Formula	Symmetry	System	Method	Result
C5NbTa2Ti2	C2/m, #12	double counting: fixed, bands: r2scan, kelvin: 600	r²SCAN+DMFT at 600 K with a fixed double counting, paramagnetic	paramagnet's gap by DMFT 0.0 eV; mass enhancement by DMFT 1.10; electronic heat capacity coefficient γ by DMFT, per formula unit 6.8 mJ/(mol K²); paramagnet's largest lasting local moment along one axis by DMFT 0.00 μB; largest instantaneous local moment along one axis by DMFT 1.64 μB
MoMn2B4	Immm	-	PBEsol+DMFT at 600 K with a fixed double counting, paramagnetic	paramagnet's gap by DMFT 0.0 eV; largest instantaneous local moment along one axis by DMFT 2.37 μB; paramagnet's largest lasting local moment along one axis by DMFT 1.53 μB
B33 HfNi	Cmcm, #63	-	r²SCAN+DMFT at 600 K with a fixed double counting, paramagnetic	paramagnet's gap by DMFT 0.0 eV; mass enhancement by DMFT 1.04; electronic heat capacity coefficient γ by DMFT, per formula unit 2.5 mJ/(mol K²); largest instantaneous local moment along one axis by DMFT 1.02 μB; paramagnet's largest lasting local moment along one axis by DMFT 0.02 μB
G-phase Co16Ge7Ta6	-	-	r²SCAN+DMFT at 600 K with a fixed double counting, paramagnetic	paramagnet's gap by DMFT 0.0 eV; mass enhancement by DMFT 1.38; electronic heat capacity coefficient γ by DMFT, per formula unit 93.4 mJ/(mol K²); instantaneous local moment by DMFT 1.397 μB; lasting local moment by DMFT 0.21 μB